Computed values

crystal & space group & system & method & ΔE$_{f}$ [eV] \\
\hline
LiAu$_{3}$Ga & P2$_{1}$/m & Vac$_{\mathrm{Ga}}$ (q = 0), under gallium-rich conditions & DFT-r2SCAN & 1.18 \\
NaLaSe$_{2}$ & R-3m & Vac$_{\mathrm{La}}$ (q = 0), under lanthanum-rich conditions & r²SCAN+rVV10 & 9.05 \\
HfZr$_{2}$Se$_{6}$ & P-3m1 & Vac$_{\mathrm{Se}}$ (q = 0), under selenium-rich conditions & r²SCAN+rVV10 & 3.18 \\
MgHgZn$_{2}$Se$_{4}$ & I-42m & Vac$_{\mathrm{Se}}$ (q = 0), under selenium-rich conditions & r²SCAN+rVV10 & 2.42 \\
ScZrN$_{2}$ & P6$_{3}$/mmc & Vac$_{\mathrm{N}}$ (q = 0), under nitrogen-rich conditions & DFT-r2SCAN & 3.90 \\
InAlO$_{3}$ & P6$_{3}$/mmc & Vac$_{\mathrm{O}}$ (q = 0), under oxygen-rich conditions & DFT-r2SCAN & 4.97 \\
cubic sodium tungstate & - & Vac$_{\mathrm{O}}$ (q = 0), under oxygen-rich conditions & DFT-r2SCAN & 5.43 \\
AlGeSe & R-3m & Vac$_{\mathrm{Al}}$ (q = 0), under aluminum-rich conditions & DFT-r2SCAN & 2.05 \\
Y4TaN5 & I4 & neutral N vacancy, N-rich & DFT-r2SCAN & 3.60 \\
CuGeAsSe & R3m & neutral Se vacancy, Se-rich & DFT-r2SCAN & 1.80 \\
ScInTe$_{2}$ & R-3m & Vac$_{\mathrm{Te}}$ (q = 0), under tellurium-rich conditions & r²SCAN+rVV10 & 3.26 \\
cubic Hf3N4 & I-43d & neutral N vacancy, N-rich & DFT-r2SCAN & 3.21 \\
PbSnTe$_{2}$ & R-3m & Vac$_{\mathrm{Te}}$ (q = 0), under tellurium-rich conditions & r²SCAN+rVV10 & 2.18 \\
LiNiBO$_{3}$ (lithium nickel borate) & P-6 & Vac$_{\mathrm{O}}$ (q = 0), under oxygen-rich conditions & r²SCAN+U & 6.01 \\
ScTaO$_{4}$ (scandium tantalate) & Cmmm & Vac$_{\mathrm{O}}$ (q = 0), under oxygen-rich conditions & DFT-r2SCAN & 6.89 \\
ZrCu$_{4}$Ag & F-43m & Vac$_{\mathrm{Cu}}$ (q = 0), under copper-rich conditions & DFT-PBEsol & 1.27 \\